DFT results

| Formula | Symmetry | System | Functional | Calculated E_g^dir [eV] |
|---|---|---|---|---|
| Mo2S2SeTe | Pm | 2D slab, number of layers: 2 | r2SCAN+rVV10 | 1.009 |